{"formula": "Cr3Si-type Mo3Sn", "xc": "r2SCAN meta-GGA", "mean Bader basin volume (Mo) [Å³]": 16.1, "mean Bader basin volume (Sn) [Å³]": 17.7}
{"formula": "CsTlAgTe2", "sg": "C2/m", "xc": "r2SCAN+rVV10", "mean Bader basin volume (Cs) [Å³]": 40.8, "mean Bader basin volume (Tl) [Å³]": 31.2, "mean Bader basin volume (Ag) [Å³]": 24.8, "mean Bader basin volume (Te) [Å³]": 45.1}
{"formula": "Ca3Pd4In2", "sg": "C2/m", "xc": "r2SCAN meta-GGA", "mean Bader basin volume (Ca) [Å³]": 14.8, "mean Bader basin volume (Pd) [Å³]": 27.1, "mean Bader basin volume (In) [Å³]": 25.5}
{"formula": "ThCd3", "sg": "P63/mmc", "xc": "r2SCAN meta-GGA", "mean Bader basin volume (Th) [Å³]": 26.1, "mean Bader basin volume (Cd) [Å³]": 24.4}